crystal	space group	case	functional	result
lithium bismuthide	P6$_{3}$/mmc	uniaxial strain ∥ [0001]: -2.4%, transverse dimensions constant	PBE	mean nearest-neighbour (NN) spacing 2.729 Å; shortest bond length from Li to its first coordination sphere 2.694 Å; maximum first-shell bond length around lithium 3.126 Å
ordered AlSe$_{0.5}$S$_{0.5}$	-	2D sheet	PBEsol	mean nearest-neighbour (NN) spacing 2.383 Å; thickness between the outermost atoms 4.842 Å; lattice parameter a 3.632 Å; mean distance d$_{avg}$ of the 4 nearest atoms from the Al site 2.433 Å
Al$_{3}$Ru	Cmmm	fixed AgAl$_{3}$ cell	PBEsol	mean nearest-neighbour (NN) spacing 2.842 Å; mean distance d$_{avg}$ of the 12 nearest atoms from the Ru site 2.847 Å
Al$_{2}$RuBiO$_{6}$	R3	fixed BiRuFe$_{2}$O$_{6}$ cell	PBEsol	mean nearest-neighbour (NN) spacing 1.969 Å; mean first-shell distance ⟨R⟩ for the Al site 1.951 Å
ZnSnS$_{2}$	P-6m2	fixed PbZnS$_{2}$ cell	rev-vdW-DF2	mean nearest-neighbour (NN) spacing 2.446 Å; mean distance d$_{avg}$ of the 3 nearest atoms from the Sn site 2.647 Å
In$_{6}$ZnGeN$_{8}$	P3m1	[1-100]–[0001] shear strain: +1.12%	PBE	mean nearest-neighbour (NN) spacing 2.039 Å; shortest bond length from Zn to its first coordination sphere 2.032 Å; maximum first-shell bond length around zinc 2.063 Å
MgZn5O6	Cm	+2.4% biaxial strain in the (001) plane, other dimensions held	PBE	mean nearest-neighbour (NN) spacing 2.031 Å; shortest bond length from Zn to its first coordination sphere 2.034 Å; maximum first-shell bond length around zinc 2.043 Å
Mn3ZnN	Pm-3m	on the lattice of Ni3ZnN	PBE	mean nearest-neighbour (NN) spacing 2.040 Å; mean distance d$_{avg}$ of the 2 nearest atoms from the Mn site 1.884 Å
GeSi$_{5}$	P31m	fixed SnSi$_{5}$ cell	PBE	mean nearest-neighbour (NN) spacing 2.435 Å; mean distance d$_{avg}$ of the 4 nearest atoms from the Ge site 2.483 Å
K$_{6}$Si$_{2}$O$_{7}$	P2$_{1}$/c	uniaxial strain ∥ [010]: +2.4%, transverse dimensions constant	r2SCAN	mean nearest-neighbour (NN) spacing 2.066 Å; shortest bond length from Si to its first coordination sphere 1.627 Å; maximum first-shell bond length around silicon 1.690 Å
AuSbTe$_{2}$	R3m	(11-20) plane strained biaxially by -4.5%, remaining dimensions unchanged	PBE	mean nearest-neighbour (NN) spacing 2.825 Å; shortest bond length from Te to its first coordination sphere 2.767 Å; maximum first-shell bond length around tellurium 3.189 Å
HFeO$_{2}$	Pmn2$_{1}$	[100]–[001] shear strain: +6.75%	LDA	mean nearest-neighbour (NN) spacing 1.363 Å; shortest bond length from Fe to its first coordination sphere 1.874 Å; maximum first-shell bond length around iron 1.918 Å